First-principles data

cubic GaAs (#216), substitutional Ni on the Ga site at the As-core 90° Shockley partial, Burgers vector 1/6⟨112⟩, line along ⟨110⟩, glide plane (111), core structure: glide set, with the double-period reconstruction, one defect per 16.0 Å of line | DFT (r2SCAN) | distance from Ni to its nearest atom (at the core, charge -2): 2.28 Å | Löwdin charge of Ni (at the core, charge -2): 0.62 e | Hirshfeld moment of Ni (at the core, charge -2): 0.66 μB | distance of its best site from the core's centre (charge -2): 1.2 Å | excess Voronoi volume of its best site in the clean core (charge -2): 3.0 %